[VASP (PBEsol with hybrid band edges)] InP, doped with 10^18.3 cm⁻³ Zn, grown at 475 °C with anion share 0 and 10^−1 bar of hydrogen, annealed at 475 °C: log₁₀(p/cm⁻³) = 16.82, acceptor ionisation energy = 0.0341 eV, log10 of the compensating charge concentration in cm⁻³ = 17.92, μ − μ_sat = -0.0619 eV
[our DFT code (r2SCAN)] Nb-doped WSe2 (10^20.55 cm⁻³) grown at 1100 °C with an anion share of 0.7: log₁₀(p/cm⁻³) = 20.55, log₁₀ solid solubility (cm⁻³) = 21.08, μ − μ_sat = -0.359 eV
[VASP (PBEsol with hybrid band edges)] BP, doped with 10^18.82 cm⁻³ Be, grown at 1100 °C with anion share 0.3 and 10^−1 bar of hydrogen, annealed at 700 °C: log₁₀(p/cm⁻³) = 18.55, log10 of the compensating charge concentration in cm⁻³ = 13.83, log₁₀ solid solubility (cm⁻³) = 19.11, μ − μ_sat = -0.161 eV
[VASP (PBEsol with hybrid band edges)] Na-doped SnSe (10^20.4 cm⁻³) grown at 700 °C with an anion share of 0.7: log₁₀(p/cm⁻³) = 20.39, acceptor ionisation energy = 0.00163 eV, μ − μ_sat = 0.0284 eV
[HSE (33% exact exchange) defect energies in mass action] solid solution of 30 mol% GaAs in GaP, Be-doped at a level of 10^19.6 cm⁻³, grown under hydrogen (10^−1 bar, 900 °C, anion share 0.75) and thermally annealed at 550 °C: log₁₀(p/cm⁻³) = 19.56, log10 of the compensating charge concentration in cm⁻³ = 18.37, μ − μ_sat = 0.302 eV
[our DFT code (r2SCAN)] Zn-doped GaAs (10^19.7 cm⁻³) grown at 550 °C with an anion share of 1: log₁₀(p/cm⁻³) = 19.70, acceptor ionisation energy = 0.0222 eV, μ − μ_sat = -0.0268 eV
[VASP (PBEsol with hybrid band edges)] Cu2O grown in a hydrogen ambient (10^−0.5 bar, 300 °C, anion share 1) with Li at a doping level of 10^17.6 cm⁻³ and given a post-growth anneal at 300 °C (remark: hydrogen from H2 or its compound with the anion, whichever gives it the lower chemical potential): log₁₀(p/cm⁻³) = 17.00, log10 of the compensating charge concentration in cm⁻³ = 15.45, μ − μ_sat = -0.158 eV
[VASP (PBEsol with hybrid band edges)] Ge-doped GaAs (10^18.5 cm⁻³) grown at 480 °C with an anion share of 0.8 (remark: an upper limit): log₁₀(p/cm⁻³) = 0.0000